Compound & Case & Functional & Remark & Lowest segregation energy relative to the same kind of site in bulk NiAl (negative if bound) [eV] \\
\hline
Σ5 (310)[001] symmetric tilt GB in CsCl-type NiAl with W on Al sites & boundary loaded with 1.29 solute atoms per nm² & r2SCAN & not checked against measurements & -0.41 \\